Simulation summary

* CoCu (Pmm2): LAK computed E_g 0.00 eV
* CsV2F7 (C2/c): PBE+U length of lattice vector a 22.09 Å, b 5.537 Å, unit-cell parameter c 5.573 Å, lattice angle β of the conventional cell 104.6 °
* tantalum niobium oxide (TaNbO5) (C2/m), -3.6% uniaxial strain along [010], other dimensions held: r2SCAN meta-GGA effective mass of electrons 0.75 m_0
* ordered In0.5Ga0.5Se (R3m): MACE-MPA-0+D3(BJ) (machine-learned potential) (remark: without LO-TO splitting) highest phonon wavenumber at q = 0 (without LO–TO splitting) 258 cm^-1
* TaSi3C2Ge2 (Cmm2): DFT (PBE) formation energy from the elements 0.32 eV per atom
* CaLa2HfO6 (P21/c): DFT-LDA (remark: doubtful: it includes the strain energy of another functional's geometry) formation energy from the elements -3.78 eV per atom
* lanthanum scandium aluminum oxide (LaScAl2O6) (P-3m1): DFT (PBE) volumetric mass density 4.575 g/cm^3, average distance from each atom to its closest neighbor 1.947 Å, length of lattice vector a 3.481 Å, unit-cell parameter c 11.54 Å, mean bond length between the Sc site and its 6 nearest neighbours 2.201 Å
* Hf2ZrGeO8 (Amm2): DFT (PBE) (remark: doubtful) hole effective mass m_h* harmonically averaged over directions 1.636 m_0
* Nb2V2CN3 (Imm2), -3% uniaxial strain along [001]: PET-MAD-S 1.6 (machine-learned potential) strain energy E_s 15.24 meV/atom, uniaxial normal stress (compression negative) -16.21 GPa
* YCl3 (P63/m), at 1 GPa: HSE06@PBE computed E_g 5.53 eV
* Ru-Pt compound Ru5Pt3 (P-6m2): DFT (PBEsol) DOS within ~0.2 eV of E_F 1.099 states/eV per atom, isotropic shear modulus μ (Hill approximation) 105.4 GPa, Hill Young's modulus E_H 284.7 GPa, c11 557.5 GPa, c12 206.2 GPa, c13 205.4 GPa
* In2Ga2P3Sb (Amm2), Amm2 order: DFT (PBEsol) atomic volume 24.7 Å3/atom
* ZrGeSi2O8 (P2/m), -2% biaxial strain in the (100) plane: PBE0@PBE computed E_g 4.11 eV
* cubic CsPbCl3 (Pm-3m), at 2 GPa: PET-MAD-S 1.6+D3(BJ) (machine-learned potential) incompressibility 34 GPa; vs experimental value: CsPbCl3 (cubic perovskite, Pm-3m) at ambient pressure: bulk modulus = 20.5 GPa (323 K, adiabatic, from single-crystal constants, pulse ultrasonic elastic constants)
* LaSc2S4I (P4/mmm), -1% uniaxial strain along [100]: PET-OMAD-S (machine-learned potential) atomic volume 29.9 Å3/atom
* Cd2NiWO6 (R-3): PBE+U net magnetic moment μ 0.00 μB per atom